* N on Si's site with added H near the interface of nitrided SiO2 on 4H-SiC(11-20), site 2.3 Å into 4H-SiC from slab interface 1: DFT (r2SCAN) (remark: one site in one model; the passivant doesn't stay bonded at the defect; this method missed its lab check) relaxed C-H bond length, charge 0 1.062 Å, harmonic C-H stretching-mode wavenumber (q = 0) 3274 1/cm, anharmonic C-H stretch wavenumber, charge state 0 3107 1/cm, harmonic C-D stretch wavenumber at charge state 0 2404 1/cm, anharmonic C-D LVM wavenumber, q = 0 2314 1/cm